First-principles data

At the harmonic transition-state theory on r²SCAN+rVV10//rev-vdW-DF2 level, the decomposition of chemisorbed or physisorbed CH2 to surface-bound CH and H on Si/Ti-terminated Ti5Si3(0001) (remark: the same calculation in rev-vdW-DF2 missed its lab check on barriers; run without spin, with rev-vdW-DF2's change with spin added; the program warned about an electronic state) shows a log10(kf/s⁻¹) at 200 °C of 7.8, a log10(kf/s⁻¹) at 300 °C of 8.6, a log10(kf/s⁻¹) at 400 °C of 9.2 and a log10 of the backward rate constant in site⁻¹ s⁻¹ at 300 °C and unit coverages of -1.4.
According to harmonic transition-state theory on rev-vdW-DF2, the splitting of adsorbed SiClF3 into adsorbed SiClF2 and one fluorine adatom on the silicon-terminated (210) face of HfSi (axis lengths b < c < a) (remark: this method missed its lab check on barriers; DFT didn't follow the whole path) has a log10(kf/s⁻¹) at 200 °C of 9.4, a log10(kf/s⁻¹) at 300 °C of 9.8, a log10(kf/s⁻¹) at 400 °C of 10.2, a log10 of the backward rate constant in site⁻¹ s⁻¹ at 300 °C and unit coverages of -2.4 and a log₁₀ of the surface reaction probability per collision from the gas phase at 300 °C of -2.7.
According to harmonic transition-state theory on r²SCAN+rVV10//rev-vdW-DF2, the reaction Ni(tmeda)Cl2* → NiCl2* + tmeda* on Ni/Si-terminated NiSi(111) precovered with 2.6 N(CH3)2 per nm² (1.54 nm² cell, tmeda: tetramethylethylenediamine) (remark: the same calculation in rev-vdW-DF2 missed its lab check on clean surfaces' barriers; an adsorbed state may be short-lived; the path may rise further; only an estimate, as no saddle converged; may be too fast, as any rise to the separated fragments isn't counted; may be bound too weakly, as this method favours another spin) has a log10(kf/s⁻¹) at 200 °C of 13.0, a log10(kf/s⁻¹) at 300 °C of 13.1 and a log10(kf/s⁻¹) at 400 °C of 13.1.
At the harmonic transition-state theory on optB88-vdW//rev-vdW-DF2 level, the loss of one H atom from adsorbed CH3CH2OH to the Ru(0001) surface, leaving CH3CHOH* and H*, at a chlorine precoverage of 5.9 atoms per nm² (1.02 nm² cell) (remark: the same calculation in rev-vdW-DF2 missed its lab check on clean surfaces' barriers) shows a log10(kf/s⁻¹) at 200 °C of 2.6, a log10(kf/s⁻¹) at 300 °C of 4.2, a log10(kf/s⁻¹) at 400 °C of 5.3 and a log10 of the backward rate constant in site⁻¹ s⁻¹ at 300 °C and unit coverages of 8.0.
According to harmonic transition-state theory on r²SCAN+rVV10//rev-vdW-DF2, bond cleavage in AlCl3* yielding AlCl2* and Cl* on the Al/Co-terminated (110) facet of CoAl decorated with Co adatoms at 17.6 nm⁻² (0.91 nm² cell) (remark: the same calculation in rev-vdW-DF2 missed its lab check on clean surfaces' barriers; the energy of spin polarization is rev-vdW-DF2's; an adsorbed state may be short-lived; it may split as it lands; no saddle was found on the path; the slab's lower magnetic state isn't used; may be too fast, as any rise to the separated fragments isn't counted; further bonds break past the saddle) has a log10(kf/s⁻¹) at 200 °C of 11.3, a log10(kf/s⁻¹) at 300 °C of 11.7 and a log10(kf/s⁻¹) at 400 °C of 12.0.
At the harmonic transition-state theory on RPBE//rev-vdW-DF2 level, Si2H6* → 2 SiH3* on Br-precovered Mo(321) (6.3 Br/nm²) (1.11 nm² cell) (remark: an adsorbed state may be short-lived; it may split as it lands; the barrier may be far too high, as the path may not begin at the reactant's lowest pose; the layer rearranges into a higher form than its reference, and a lower one may exist; only an estimate, as no saddle converged; the reactant is unbound in this method, so this means little) shows a log10(kf/s⁻¹) at 200 °C of 6.8, a log10(kf/s⁻¹) at 300 °C of 8.0 and a log10(kf/s⁻¹) at 400 °C of 8.8.
According to harmonic transition-state theory on optB88-vdW//rev-vdW-DF2, the reaction HI* → H* + I* on Al-terminated θ-CuAl2(001) precovered with 6.8 I per nm² (1.46 nm² cell) (remark: the same calculation in rev-vdW-DF2 missed its lab check on clean surfaces' barriers; the surface itself rearranges; the barrier may be too low, as DFT didn't follow the whole path) has a log10(kf/s⁻¹) at 200 °C of 4.3, a log10(kf/s⁻¹) at 300 °C of 5.7, a log10(kf/s⁻¹) at 400 °C of 6.7, a log10 of the backward rate constant in site⁻¹ s⁻¹ at 300 °C and unit coverages of 4.5 and a decadic logarithm of the reactive sticking coefficient at 300 °C in the absence of blocking by the layer of -6.3.
At the harmonic transition-state theory on r²SCAN+rVV10//rev-vdW-DF2 level, the reaction Ru(acac)3* → Ru(acac)2* + acac* on Al-terminated RuAl(100) precovered with 4.3 C2H5 per nm² (1.61 nm² cell, acac: acetylacetonate) (remark: the same calculation in rev-vdW-DF2 missed its lab check on clean surfaces' barriers; a lower path may have been missed; only an estimate, as no saddle converged; may be too fast, as any rise to the separated fragments isn't counted) shows a log10(kf/s⁻¹) at 200 °C of -7.1, a log10(kf/s⁻¹) at 300 °C of -3.5, a log10(kf/s⁻¹) at 400 °C of -1.1 and a decadic logarithm of the reactive sticking coefficient at 300 °C in the absence of blocking by the layer of -19.2.
According to harmonic transition-state theory on optB88-vdW//rev-vdW-DF2, the reaction Sc(Me-amd)Cp2* → Sc(Me-amd)(Cp)* + (Cp)* on Al/Sc-terminated Al3Sc(111) precovered with 6.9 CH3 per nm² (2.03 nm² cell, Me-amd: N,N'-dimethylacetamidinate) (remark: the same calculation in rev-vdW-DF2 missed its lab check on clean surfaces' barriers; only an estimate, as no saddle converged; may be too fast, as any rise to the separated fragments isn't counted) has a log10(kf/s⁻¹) at 200 °C of -8.1, a log10(kf/s⁻¹) at 300 °C of -4.7, a log10(kf/s⁻¹) at 400 °C of -2.2 and a decadic logarithm of the reactive sticking coefficient at 300 °C in the absence of blocking by the layer of -15.9.
According to harmonic transition-state theory on rev-vdW-DF2, the reaction Ir(C2H4)2(acac)* → Ir(C2H4)(acac)* + C2H4* on Ir(111) precovered with 6.2 CH3 per nm² (1.61 nm² cell, acac: acetylacetonate) (remark: this method missed its lab check on clean surfaces' barriers; a lower path may have been missed; no saddle was found on the path; may be too fast, as any rise to the separated fragments isn't counted) has a log10(kf/s⁻¹) at 200 °C of -3.5, a log10(kf/s⁻¹) at 300 °C of -0.5, a log10(kf/s⁻¹) at 400 °C of 1.5 and a decadic logarithm of the reactive sticking coefficient at 300 °C in the absence of blocking by the layer of -13.0.
At the harmonic transition-state theory on r²SCAN+rVV10//rev-vdW-DF2 level, the reaction AlHBr* → AlH* + Br* on Al-terminated D023-ZrAl3(110) (remark: the same calculation in rev-vdW-DF2 missed its lab check on barriers) shows a log10(kf/s⁻¹) at 200 °C of 10.9, a log10(kf/s⁻¹) at 300 °C of 11.2, a log10(kf/s⁻¹) at 400 °C of 11.5 and a log10 of the backward rate constant in site⁻¹ s⁻¹ at 300 °C and unit coverages of 9.7.
At the harmonic transition-state theory on optB88-vdW//rev-vdW-DF2 level, the reaction Rh(acac)(CO)2* → Rh(CO)2* + acac* on Rh(111) precovered with 15.9 Zn per nm² (1.57 nm² cell, acac: acetylacetonate) (remark: the same calculation in rev-vdW-DF2 missed its lab check on clean surfaces' barriers; the saddle is mainly another motion than the bond's breaking; may be too fast, as any rise to the separated fragments isn't counted) shows a log10(kf/s⁻¹) at 200 °C of 11.4, a log10(kf/s⁻¹) at 300 °C of 11.8, a log10(kf/s⁻¹) at 400 °C of 12.1 and a log₁₀ of the surface reaction probability per collision from the gas phase at 300 °C of 0.0.
According to harmonic transition-state theory on optB88-vdW//rev-vdW-DF2, the reaction PtO(Cp)* → PtO* + (Cp)* on Pt(111) (remark: the same calculation in rev-vdW-DF2 missed its lab check on barriers; an adsorbate's ring lies on the surface, and has nearly left its metal) has a log10(kf/s⁻¹) at 200 °C of 6.1, a log10(kf/s⁻¹) at 300 °C of 7.4 and a log10(kf/s⁻¹) at 400 °C of 8.3.
According to harmonic transition-state theory on rev-vdW-DF2, the transformation of surface-bound Hf(NH)F into surface-bound Hf(HF)N on the hafnium/nitrogen-terminated (100) face of HfN (remark: this method missed its lab check on barriers; probably too high; no saddle, and the path may rise further; a reactant or product has no intact minimum) has a log10(kf/s⁻¹) at 200 °C of -17.8, a log10(kf/s⁻¹) at 300 °C of -12.2 and a log10(kf/s⁻¹) at 400 °C of -8.2.
At the harmonic transition-state theory on optB88-vdW//rev-vdW-DF2 level, the reaction Al(CH3CH(CH2)CH3)(iPr-amd)* → Al(iPr-amd)* + CH3CH(CH2)CH3* on Al-terminated Ni2Al3(10-11) (iPr-amd: N,N'-diisopropylacetamidinate) (remark: the same calculation in rev-vdW-DF2 missed its lab check on barriers; a much lower path may exist) shows a log10(kf/s⁻¹) at 200 °C of 0.8, a log10(kf/s⁻¹) at 300 °C of 3.3, a log10(kf/s⁻¹) at 400 °C of 5.1 and a log10 of the backward rate constant in site⁻¹ s⁻¹ at 300 °C and unit coverages of 5.0.
At the harmonic transition-state theory on RPBE//rev-vdW-DF2 level, the decomposition of surface-bound IrCl3 to surface-bound IrCl2 and Cl on Si-terminated IrSi(011) (b < a < c) bearing an I precoverage of 8.3 per nm² (1.57 nm² cell) (remark: the layer rearranges into a higher form than its reference, and a lower one may exist; it may split as it lands; only an estimate, as no saddle converged; may be too fast, as any rise to the separated fragments isn't counted) shows a log10(kf/s⁻¹) at 200 °C of 9.2, a log10(kf/s⁻¹) at 300 °C of 9.8 and a log10(kf/s⁻¹) at 400 °C of 10.2.
At the harmonic transition-state theory on RPBE//rev-vdW-DF2 level, the surface reaction HF(ads) → F(ads) + H(ads) on Co/Si-terminated CoSi2(110) shows a log10(kf/s⁻¹) at 200 °C of 6.8, a log10(kf/s⁻¹) at 300 °C of 7.6, a log10(kf/s⁻¹) at 400 °C of 8.1, a log10 of the backward rate constant in site⁻¹ s⁻¹ at 300 °C and unit coverages of -0.2 and a log₁₀ of the surface reaction probability per collision from the gas phase at 300 °C of -6.0.
According to harmonic transition-state theory on RPBE//rev-vdW-DF2, the reaction Ta((CH3)3CN)(HN(CH3)2)(N(CH3)2)2(NH2)* → Ta((CH3)3CN)(N(CH3)2)2(NH2)* + HN(CH3)2* on N-terminated ε-TaN(10-11) (remark: the barrier may be too low, as DFT didn't follow the whole path) has a log10(kf/s⁻¹) at 200 °C of 13.0, a log10(kf/s⁻¹) at 300 °C of 13.1, a log10(kf/s⁻¹) at 400 °C of 13.1 and a log10 of the backward rate constant in site⁻¹ s⁻¹ at 300 °C and unit coverages of -8.4.
According to harmonic transition-state theory on RPBE//rev-vdW-DF2, the reaction H2* → 2 H* on Al/Ni-terminated NiAl(110) precovered with 7.5 I per nm² (0.94 nm² cell) (remark: getting through the layer probably has a higher barrier) has a log10(kf/s⁻¹) at 200 °C of 2.3, a log10(kf/s⁻¹) at 300 °C of 3.7, a log10(kf/s⁻¹) at 400 °C of 4.6, a log10 of the backward rate constant in site⁻¹ s⁻¹ at 300 °C and unit coverages of 10.4 and a decadic logarithm of the reactive sticking coefficient at 300 °C in the absence of blocking by the layer of -8.8.
According to harmonic transition-state theory on optB88-vdW//rev-vdW-DF2, scission of SiH3N(CH3)2* into N(CH3)2* and SiH3* on Si-terminated MoSi2 (112) in its tetragonal form, precovered with 6.5 Br atoms per nm² (1.24 nm² cell) (remark: the same calculation in rev-vdW-DF2 missed its lab check on clean surfaces' barriers; the surface itself rearranges; the layer rearranges into a higher form than its reference, and a lower one may exist; the layer has a lower arrangement that the search missed; the barrier may be too high, as the path starts above the reactants' lowest state; may be too fast, as any rise to the separated fragments isn't counted) has a log10(kf/s⁻¹) at 200 °C of -6.0, a log10(kf/s⁻¹) at 300 °C of -2.8 and a log10(kf/s⁻¹) at 400 °C of -0.5.
At the harmonic transition-state theory on r²SCAN+rVV10//rev-vdW-DF2 level, the reaction Ta(Cp)* → Ta* + (Cp)* on Si-terminated TaSi2(10-12) precovered with 15.7 Si per nm² (1.53 nm² cell) (remark: the same calculation in rev-vdW-DF2 missed its lab check on clean surfaces' barriers; the surface itself rearranges; the layer has a lower arrangement that the search missed; the layer is metastable; DFT didn't follow the whole path) shows a log10(kf/s⁻¹) at 200 °C of -24.6, a log10(kf/s⁻¹) at 300 °C of -18.0 and a log10(kf/s⁻¹) at 400 °C of -13.3.
According to harmonic transition-state theory on rev-vdW-DF2, the decomposition of AlI3* to AlI2* + I* on the Al/Ir termination of IrAl(110) in the presence of preadsorbed aluminum (3.9 atoms/nm²) (1.02 nm² cell) (remark: this method missed its lab check on clean surfaces' barriers; it may split as it lands; may be too fast, as any rise to the separated fragments isn't counted) has a log10(kf/s⁻¹) at 200 °C of 11.8, a log10(kf/s⁻¹) at 300 °C of 11.9 and a log10(kf/s⁻¹) at 400 °C of 11.9.
At the harmonic transition-state theory on r²SCAN+rVV10//rev-vdW-DF2 level, the reaction Sc(Me-amd)Cp2* + H* → Sc(Me-amd)(Cp)* + CpH* on Sc/Si-terminated ScSi(010) (axes c < a < b) (Me-amd: N,N'-dimethylacetamidinate) (remark: the same calculation in rev-vdW-DF2 missed its lab check on barriers; an adsorbate's ring lies on the surface, and has nearly left its metal; the path may rise further; only an estimate, as no saddle converged) shows a log10 of the site-normalized forward rate constant in s⁻¹ at unit coverages, 200 °C of -10.3, a log10 of the site-normalized forward rate constant in s⁻¹ at unit coverages, 300 °C of -6.1 and a log10 of the site-normalized forward rate constant in s⁻¹ at unit coverages, 400 °C of -3.2.
At the harmonic transition-state theory on r²SCAN+rVV10//rev-vdW-DF2 level, the reaction AlCl3F* → AlCl3* + F* on Al-terminated Al3Ta(110) precovered with 8.6 F per nm² (1.4 nm² cell) (remark: the same calculation in rev-vdW-DF2 missed its lab check on clean surfaces' barriers; the surface itself rearranges; an adsorbed state may be short-lived; only an estimate, as no saddle converged; may be too fast, as any rise to the separated fragments isn't counted) shows a log10(kf/s⁻¹) at 200 °C of -7.8, a log10(kf/s⁻¹) at 300 °C of -4.1 and a log10(kf/s⁻¹) at 400 °C of -1.5.
According to harmonic transition-state theory on r²SCAN+rVV10//rev-vdW-DF2, the reaction SiH3N(CH3)2* → N(CH3)2* + SiH3* on Si-terminated MnP-type RhSi(011) (axes b < a < c) precovered with 3.8 CH2CHCH2 per nm² (1.58 nm² cell) (remark: the same calculation in rev-vdW-DF2 missed its lab check on clean surfaces' barriers; the layer rearranges into a higher form than its reference, and a lower one may exist; an adsorbed state may be short-lived; it may split as it lands; the layer has a lower arrangement that the search missed; only an estimate, as no saddle converged; may be too fast, as any rise to the separated fragments isn't counted) has a log10(kf/s⁻¹) at 200 °C of 11.9, a log10(kf/s⁻¹) at 300 °C of 12.1 and a log10(kf/s⁻¹) at 400 °C of 12.2.
According to harmonic transition-state theory on r²SCAN+rVV10//rev-vdW-DF2, dissociation of adsorbed SiH2I2 into SiH2I* and I* on Si-terminated WSi2(112) (tetragonal phase) bearing 4.0 N(CH3)2 per nm² (1.24 nm² cell) (remark: the same calculation in rev-vdW-DF2 missed its lab check on clean surfaces' barriers; the barrier may be too high, as the path starts above the reactants' lowest state; the saddle has no imaginary mode on a rigid slab; the layer rearranges into a higher form than its reference, and a lower one may exist) has a log10(kf/s⁻¹) at 200 °C of 3.8, a log10(kf/s⁻¹) at 300 °C of 5.2, a log10(kf/s⁻¹) at 400 °C of 6.2, a log10 of the backward rate constant in site⁻¹ s⁻¹ at 300 °C and unit coverages of -3.4 and a decadic logarithm of the reactive sticking coefficient at 300 °C in the absence of blocking by the layer of -8.2.
According to harmonic transition-state theory on RPBE//rev-vdW-DF2, the reaction SiH2Cl2* → SiH2Cl* + Cl* on Si-terminated NbSi2(10-12) precovered with 6.5 Br per nm² (1.53 nm² cell) (remark: the surface itself rearranges; an adsorbed state may be short-lived; the layer rearranges into a higher form than its reference, and a lower one may exist; only an estimate, as no saddle converged; the reactant is unbound in this method, so this means little) has a log10(kf/s⁻¹) at 200 °C of -9.6, a log10(kf/s⁻¹) at 300 °C of -6.0 and a log10(kf/s⁻¹) at 400 °C of -3.5.
According to harmonic transition-state theory on optB88-vdW//rev-vdW-DF2, TiI4* → TiI3* + I* on Si-terminated C54-TiSi2(111) with preadsorbed N(CH3)2 at 3.7 nm⁻² (1.36 nm² cell) (remark: the same calculation in rev-vdW-DF2 missed its lab check on clean surfaces' barriers; the surface itself rearranges; the layer rearranges into a higher form than its reference, and a lower one may exist; may be too fast, as any rise to the separated fragments isn't counted) has a log10(kf/s⁻¹) at 200 °C of -4.0, a log10(kf/s⁻¹) at 300 °C of -1.3, a log10(kf/s⁻¹) at 400 °C of 0.6 and a decadic logarithm of the reactive sticking coefficient at 300 °C in the absence of blocking by the layer of -9.9.
According to harmonic transition-state theory on RPBE//rev-vdW-DF2, Mo(C6H6)2* → Mo(C6H6)* + C6H6* on the Mo/N-terminated β-Mo2N(001) surface (remark: an adsorbed state has a lower form, perhaps behind a barrier; the path may rise further; a lower path, on which other bonds change too, may exist; only an estimate, as no saddle converged; the reactant is unbound in this method, so this means little) has a log10(kf/s⁻¹) at 200 °C of 0.1, a log10(kf/s⁻¹) at 300 °C of 2.3 and a log10(kf/s⁻¹) at 400 °C of 3.9.
At the harmonic transition-state theory on r²SCAN+rVV10//rev-vdW-DF2 level, the reaction Rh(CH2CHCH2)* → Rh* + CH2CHCH2* on Al/Rh-terminated RhAl(110) precovered with 3.0 Cl per nm² (1.01 nm² cell) (remark: the same calculation in rev-vdW-DF2 missed its lab check on clean surfaces' barriers; the layer rearranges into a higher form than its reference, and a lower one may exist; DFT didn't follow the whole path) shows a log10(kf/s⁻¹) at 200 °C of 1.5, a log10(kf/s⁻¹) at 300 °C of 3.5 and a log10(kf/s⁻¹) at 400 °C of 4.9.
According to harmonic transition-state theory on rev-vdW-DF2, the bond-breaking step Al(CH3)2* → Al(CH3)* + CH3* on η2-CuAl(001) (b < c < a) terminated in Al/Cu (remark: this method missed its lab check on barriers) has a log10(kf/s⁻¹) at 200 °C of 9.5, a log10(kf/s⁻¹) at 300 °C of 10.2, a log10(kf/s⁻¹) at 400 °C of 10.7 and a log10 of the backward rate constant in site⁻¹ s⁻¹ at 300 °C and unit coverages of 7.5.
According to harmonic transition-state theory on rev-vdW-DF2, bond cleavage in SiH3Cl* yielding SiH2Cl* and H* on the Co/Si-terminated (100) facet of CoSi decorated with Si adatoms at 13.7 nm⁻² (1.17 nm² cell) (remark: this method missed its lab check on clean surfaces' barriers) has a log10(kf/s⁻¹) at 200 °C of 6.1, a log10(kf/s⁻¹) at 300 °C of 7.0, a log10(kf/s⁻¹) at 400 °C of 7.6, a log10 of the backward rate constant in site⁻¹ s⁻¹ at 300 °C and unit coverages of -0.5 and a log₁₀ of the surface reaction probability per collision from the gas phase at 300 °C of -5.1.